methyl-terminated amorphous SiO2 with residual OH (2.8 Si-CH3 and 1.4 OH per nm²), a model of SiOCH, 1,3-diisopropylimidazol-2-ylidene adsorbed, 1.45 nm² supercell, gas pressure 10 Pa | transition-state theory on ωB97M-V//r²SCAN+rVV10 (remark: not checked against measurements; one patch of a glass that a learned potential made; the slab may have a lower form) | log₁₀ of the equilibrium fractional surface coverage of the undissociated molecule at 250 °C, reactions excluded: -6.5
hydroxylated monoclinic ZrO2(-111) with 4.5 bridging OH nm⁻², H2 adsorbed on a full inhibitor layer of bis(dimethylamino)dimethylsilane (bound by SiMe2(NMe2)2 + H* → SiC4H12N* + C2H7N; 2.3 per nm²), 1.33 nm² supercell, gas pressure 10 Pa | transition-state theory on ωB97M-V//r²SCAN+rVV10 (remark: r2SCAN+rVV10 missed its lab check on layers' densities and losses) | log₁₀ of the equilibrium fractional surface coverage of the undissociated molecule at 250 °C, reactions excluded: -8.3
bare Ru(0001) surface, trichloro(cyclopentadienyl)hafnium adsorbed on a full inhibitor layer of bis(dimethylamino)dimethylsilane (bound by SiMe2(NMe2)2 → SiC6H17N2* + ½ H2; 1.9 per nm²), 1.57 nm² supercell, gas pressure 10 Pa | transition-state theory on r²SCAN+rVV10 (remark: not checked against measurements; with estimated vibrations) | log₁₀ of the equilibrium fractional surface coverage of the undissociated molecule at 250 °C, reactions excluded: -9.0
bare W(110) surface, bis(ethylcyclopentadienyl)ruthenium adsorbed on a full inhibitor layer of bis(dimethylamino)dimethylsilane (bound by SiMe2(NMe2)2 → SiC4H12N* + C2H6N*; 1.3 per nm²), less one molecule per cell,, 1.48 nm² supercell, gas pressure 10 Pa | transition-state theory on rev-vdW-DF2//r²SCAN+rVV10 (remark: not checked against measurements; with estimated vibrations) | log₁₀ of the equilibrium fractional surface coverage of the undissociated molecule at 250 °C, reactions excluded: 0.0
amorphous Al2O3 with 7.2×10¹⁴ OH/cm², bis(ethylbenzene)molybdenum adsorbed on a full inhibitor layer of acetic acid (bound by AcOH + OH* → C2H3O2* + H2O; 5.4 per nm²), less one molecule per cell,, 1.11 nm² supercell, gas pressure 10 Pa | transition-state theory on rev-vdW-DF2//r²SCAN+rVV10 (remark: not checked against measurements; one patch of a glass that a learned potential made; the reference layer relaxed to a lower form; the slab has a lower form; with estimated vibrations) | log₁₀ of the equilibrium fractional surface coverage of the undissociated molecule at 250 °C, reactions excluded: -9.9
amorphous Si3N4 with 4.3 NH2 and 4.3 NH per nm², tetraisopropoxohafnium adsorbed on a full inhibitor layer of acetylacetone (enol) (bound by Hacac + NH2* → C5H7O2* + NH3; 3.4 per nm²), less one molecule per cell,, 1.16 nm² cell, gas at 10 Pa | transition-state theory on r²SCAN+rVV10 (remark: not checked against measurements; crowded by its periodic images; one patch of a glass that a learned potential made; the slab has a lower form; with estimated vibrations) | log₁₀ of the equilibrium fractional surface coverage of the undissociated molecule at 250 °C, reactions excluded: -6.3
clean (100) surface of TiN, MoO2Br2 adsorbed on a full inhibitor layer of bis(dimethylamino)dimethylsilane (bound by SiMe2(NMe2)2 → SiC4H12N* + C2H6N*; 1.1 per nm²), less one molecule per cell,, 1.78 nm² supercell, gas pressure 10 Pa | transition-state theory on optB88-vdW//r²SCAN+rVV10 (remark: not checked against measurements; its electronic state is in doubt; with estimated vibrations) | log₁₀ of the equilibrium fractional surface coverage of the undissociated molecule at 400 °C, reactions excluded: 0.0
amorphous HfO2 with 6.7×10¹⁴ OH/cm², HfI4 adsorbed on a full inhibitor layer of trimethoxy(propyl)silane (bound by Si(nPr)(OMe)3 + H* → SiC5H13O2* + CH4O; 2.5 per nm²), 1.19 nm² supercell, gas pressure 10 Pa | transition-state theory on ωB97M-V//r²SCAN+rVV10 (remark: not checked against measurements; one patch of a glass that a learned potential made; with estimated vibrations) | log₁₀ of the equilibrium fractional surface coverage of the undissociated molecule at 250 °C, reactions excluded: -8.6
bare Cu(111) surface, 1-hexene adsorbed, 0.88 nm² supercell, gas pressure 10 Pa | transition-state theory on rev-vdW-DF2//r²SCAN+rVV10 (remark: this method missed its lab check on desorption) | log₁₀ of the equilibrium fractional surface coverage of the undissociated molecule at 250 °C, reactions excluded: -7.4
bare Mo(110) surface, bis(ethylcyclopentadienyl)ruthenium adsorbed on a full inhibitor layer of (dimethylamino)trimethylsilane (bound by SiMe3(NMe2) → SiC5H14N* + ½ H2; 2.0 per nm²), less one molecule per cell,, 1.54 nm² supercell, gas pressure 10 Pa | transition-state theory on optB88-vdW//r²SCAN+rVV10 (remark: not checked against measurements; with estimated vibrations) | log₁₀ of the equilibrium fractional surface coverage of the undissociated molecule at 250 °C, reactions excluded: 0.0